Relaxed structures from a DFT study of cleavage through a sheet of Ni on Au sites in the (111) plane of Au (Fm-3m); 3.39 Ni per nm² or 1 per 4 primitive cells of the plane, neutral cell, cut between atomic planes 2.38 Å apart

They can include metastable forms, forms that only their symmetry keeps from distorting, and reference structures, such as a clean host or a free molecule. Many lattices were held, and may come from another functional. Learned potentials proposed many of the starting structures, and made any amorphous part.

A slab (27 Au and 1 Ni atoms), relaxed in r2SCAN with the first 4 atoms held:
28
Lattice="5.8337 0 0 2.9168 5.0521 0 0 0 26.8" pbc="T T F"
Au 1.457 0.842 13.395
Au 4.374 0.842 13.395
Au 2.915 3.368 13.395
Au 5.832 3.368 13.395
Au 1.457 0.842 6.272
Au 4.374 0.845 6.269
Au 2.918 3.367 6.269
Au 5.83 3.367 6.269
Au 2.915 1.684 8.669
Au 5.832 1.684 8.669
Au 4.374 4.21 8.669
Au 7.291 4.21 8.667
Au 2.915 0 11.029
Au 5.832 0 11.029
Au 4.374 2.526 11.028
Au 7.291 2.526 11.029
Au 2.915 1.684 15.758
Au 5.833 1.684 15.758
Au 4.374 4.211 15.758
Au 7.291 4.21 15.787
Au 0.009 0.006 18.139
Au 2.905 0.006 18.139
Au 1.457 2.514 18.139
Au 4.374 2.526 18.098
Ni 1.457 0.842 20.192
Au 4.374 0.849 20.48
Au 2.921 3.365 20.48
Au 5.826 3.365 20.48

A slab (27 Au and 1 Ni atoms, net moment 1 μB), relaxed in r2SCAN with the first 4 atoms held:
28
Lattice="5.8337 0 0 2.9168 5.0521 0 0 0 26.8" pbc="T T F"
Au 1.457 0.842 13.395
Au 4.374 0.842 13.395
Au 2.915 3.368 13.395
Au 5.832 3.368 13.395
Au 1.457 0.842 6.265
Au 4.374 0.844 6.266
Au 2.917 3.367 6.266
Au 5.83 3.367 6.266
Au 2.915 1.684 8.665
Au 5.833 1.684 8.665
Au 4.374 4.21 8.665
Au 7.291 4.21 8.665
Au 2.915 0 11.026
Au 5.832 0 11.026
Au 4.374 2.526 11.023
Au 7.291 2.526 11.026
Au 2.915 1.684 15.761
Au 5.833 1.684 15.761
Au 4.374 4.211 15.761
Au 7.291 4.21 15.784
Au 0.011 0.007 18.142
Au 2.903 0.007 18.142
Au 1.457 2.511 18.142
Au 4.374 2.526 18.104
Ni 1.457 0.842 20.277
Au 4.374 0.849 20.492
Au 2.921 3.364 20.492
Au 5.826 3.364 20.492

A periodic cell of the crystal with a sheet of the guest (Au27Ni), relaxed in r2SCAN with its height free:
{"group": "R-3m", "cell": {"a": 5.834, "c": 49.468}, "sites": [["Au", "6c", 0, 0, 0.1428], ["Au", "6c", 0, 0, 0.2857], ["Au", "6c", 0, 0, 0.4271], ["Au", "9e", 0, 0.5, 0], ["Au", "18h", 0.0007, 0.5004, 0.1425], ["Au", "18h", 0.0014, 0.5007, 0.572], ["Au", "18h", 0.0065, 0.5032, 0.7124], ["Ni", "3a", 0, 0, 0]]}
